Computed values

According to DFT (r2SCAN), vacancy-mediated migration of Ag in TiSi2 [Cmcm, #63] (replacing silicon, paired with a silicon vacancy, with a < c < b) has a Bader charge of Ag (in the lowest state) of -0.57 e, a magnetic moment of Ag (in the lowest state) of 0 μB, a relaxation volume (in the lowest state) of 2.4 Å³, a shortest Ag-Si distance (in the lowest state) of 2.53 Å and a shortest Ag-Ti distance (in the lowest state) of 2.75 Å.
According to DFT (r2SCAN), an Ag atom inserted into amorphous GeSe (defect charge +1, energetically preferred site of each cell, arithmetic mean over cells) (remark: a learned potential made the glass) has a Bader charge of Ag of 0.33 e and a net spin moment of 0.0 μB.
According to DFT (r2SCAN), vacancy-mediated migration of Ag in IrSi [Pnma, #62] (Ir-substitutional, in a pair with V_Ir, axes chosen so that c > a > b) has a Bader charge of Ag (at the transition state) of -0.15 e, a magnetic moment of Ag (at the transition state) of 0 μB, a relaxation volume (at the transition state) of 1.3 Å³, a shortest Ag-Si distance (at the transition state) of 2.54 Å and a shortest Ag-Ir distance (at the transition state) of 2.76 Å.
At the DFT (r2SCAN) level, an Ag substitutional on Nb in Nb4N3 [I4/mmm, #139] (energetically preferred site among the inequivalent ones) shows a Bader charge of Ag of 0.03 e, a magnetic moment of Ag of 0 μB, a relaxation volume of 3.2 Å³, a shortest Ag-N distance of 2.39 Å and a shortest Ag-Nb distance of 2.74 Å.
At the DFT (r2SCAN) level, silver on a niobium site at a coherent twin boundary (CTB) on (112) in Nb [Im-3m, #229] (after a lateral shift from the ideal structure) shows a Bader charge of Ag (on the site nearest the fault plane) of -1.07 e, a distance from Ag to its nearest atom (on the site nearest the fault plane) of 2.863 Å, a Bader charge of Ag (far from the fault) of -1.10 e, a distance from Ag to its nearest atom (far from the fault) of 2.907 Å and a relaxation volume (far from the fault) of -1.2 Å³.
According to DFT (r2SCAN), one excess Ag atom in amorphous carbon hydrogenated to 36 at.% H (defect charge +1, energetically preferred site of each cell, arithmetic mean over cells) (remark: the glass is a bond-switching model) has a Bader charge of Ag of 0.52 e and a net spin moment of 0.0 μB.